Computed values

DFT (LDA) run on t-Hf₀.₅Zr₀.₅O₂:Ga (P42/nmc) with 6.25% Ga on the cation sublattice and 1.56% charge-compensating V_O on the O sublattice, clamped to the polar phase's (111) plane at -1% biaxial strain, in its own lowest orientation, one quasi-random Hf15Zr15Ga2O63 cell (remark: the same calculation in r2SCAN+rVV10 missed its lab check; the tetragonal cell is distorted, and is tetragonal only on average) finished: energy relative to the polar Pca21 film = -5.8 meV per formula unit
DFT-PBEsol run on polar o-ZrO₂ with 3.12% of the cations replaced by Sr and 1.56% of the O sites left vacant as compensation, clamped to the polar phase's (001) plane at +3% biaxial strain, in its own lowest orientation, one quasi-random Zr31SrO63 cell (remark: not checked against measurements) finished: energy relative to the polar Pca21 film = -22.6 meV per formula unit
DFT-PBEsol run on HfO₂ + 3.12 at.% Ca (cation basis), orthorhombic Pbca, antipolar, with 1.56% of O sites empty to balance the dopant charge, clamped to the polar phase's (001) plane at +3% biaxial strain, in its own lowest orientation, one quasi-random Hf31CaO63 cell (remark: not checked against measurements) finished: energy relative to the polar Pca21 film = -33.5 meV per formula unit
r²SCAN+rVV10 run on polar orthorhombic (Pca21) ZrO2 with Sc on 6.25% of the cation sites and compensating vacancies on 1.56% of the O sites, clamped to the polar phase's (001) plane at 0% biaxial strain, in its own lowest orientation, one quasi-random Zr30Sc2O63 cell (remark: not checked against measurements) finished: energy relative to the polar Pca21 film = 0.0 meV per formula unit
DFT (LDA) run on ZrO₂ + 3.12 at.% Ca (cation basis), orthorhombic Pbca, antipolar, with 1.56% of O sites empty to balance the dopant charge, clamped to the polar phase's (001) plane at -2% biaxial strain, in its own lowest orientation, one quasi-random Zr31CaO63 cell (remark: not checked against measurements) finished: energy relative to the polar Pca21 film = -42.4 meV per formula unit
DFT (r2SCAN) run on polar o-Hf₀.₅Zr₀.₅O₂ with 6.25% of the cations replaced by Y and 1.56% of the O sites left vacant as compensation, clamped to the polar phase's (111) plane at 0% biaxial strain, in its own lowest orientation, one quasi-random Hf15Zr15Y2O63 cell (remark: not checked against measurements) finished: energy relative to the polar Pca21 film = 0.0 meV per formula unit
HSE06 on r²SCAN+rVV10 geometries run on t-Hf₀.₅Zr₀.₅O₂:Sc (P42/nmc) with 6.25% Sc on the cation sublattice and 1.56% charge-compensating V_O on the O sublattice, clamped to the polar phase's (111) plane at -2% biaxial strain, in its own lowest orientation, one quasi-random Hf15Zr15Sc2O63 cell (remark: the same calculation in r2SCAN+rVV10 missed its lab check; the tetragonal cell is distorted, and is tetragonal only on average) finished: energy relative to the polar Pca21 film = 9.2 meV per formula unit
DFT-PBEsol run on t-Hf₀.₅Zr₀.₅O₂:La (P42/nmc) with 6.25% La on the cation sublattice and 1.56% charge-compensating V_O on the O sublattice, clamped to the polar phase's (111) plane at 0% biaxial strain, in its own lowest orientation, one quasi-random Hf15Zr15La2O63 cell (remark: the same calculation in r2SCAN+rVV10 missed its lab check; the tetragonal cell is distorted, and is tetragonal only on average) finished: energy relative to the polar Pca21 film = 15.3 meV per formula unit
DFT (r2SCAN) run on o-ZrO₂ (Pca2₁, polar), clamped to the polar phase's (111) plane at +1% biaxial strain, in its own lowest orientation (remark: not checked against measurements) finished: energy relative to the polar Pca21 film = 0.0 meV per formula unit
HSE06 on r²SCAN+rVV10 geometries run on Hf₀.₅Zr₀.₅O₂ + 3.12 at.% Mg (cation basis), orthorhombic Pbca, antipolar, with 1.56% of O sites empty to balance the dopant charge, clamped to the polar phase's (111) plane at -1% biaxial strain, in its own lowest orientation, one quasi-random Zr16Hf15MgO63 cell (remark: not checked against measurements) finished: energy relative to the polar Pca21 film = -10.9 meV per formula unit
DFT (r2SCAN) run on tetragonal P42/nmc HfO₂, clamped to the polar phase's (111) plane at -1% biaxial strain, in its own lowest orientation (remark: the same calculation in r2SCAN+rVV10 missed its lab check; the tetragonal cell has distorted in this method) finished: energy relative to the polar Pca21 film = 63.4 meV per formula unit
DFT (LDA) run on yttrium-doped ZrO₂, monoclinic P21/c polymorph, 6.25% cation-site substitution, 1.56% of O sites vacant as compensation, clamped to the polar phase's (001) plane at -2% biaxial strain, in its own lowest orientation, one quasi-random Zr30Y2O63 cell (remark: not checked against measurements) finished: energy relative to the polar Pca21 film = -11.0 meV per formula unit
DFT (r2SCAN) run on tetragonal (P42/nmc) Hf0.5Zr0.5O2 with Ca on 3.12% of the cation sites and compensating vacancies on 1.56% of the O sites, clamped to the polar phase's (111) plane at +1% biaxial strain, in its own lowest orientation, one quasi-random Zr16Hf15CaO63 cell (remark: the same calculation in r2SCAN+rVV10 missed its lab check) finished: energy relative to the polar Pca21 film = 32.3 meV per formula unit
HSE06 on r²SCAN+rVV10 geometries run on HfO₂ + 3.12 at.% Ba (cation basis), orthorhombic Pbca, antipolar, with 1.56% of O sites empty to balance the dopant charge, clamped to the polar phase's (001) plane at 0% biaxial strain, in its own lowest orientation, one quasi-random Hf31BaO63 cell (remark: not checked against measurements) finished: energy relative to the polar Pca21 film = -16.7 meV per formula unit
DFT-PBEsol run on monoclinic P21/c Hf₀.₅Zr₀.₅O₂ doped with 6.25% Ti on the cation sites, clamped to the polar phase's (001) plane at +1% biaxial strain, in its own lowest orientation, one quasi-random Hf15Zr15Ti2O64 cell (remark: not checked against measurements) finished: energy relative to the polar Pca21 film = -55.3 meV per formula unit
DFT-PBEsol run on polar orthorhombic (Pca21) HfO2 with uncompensated vacancies on 1.56% of the O sites, clamped to the polar phase's (111) plane at +2% biaxial strain, in its own lowest orientation, Hf32O63 cell (remark: not checked against measurements) finished: energy relative to the polar Pca21 film = 0.0 meV per formula unit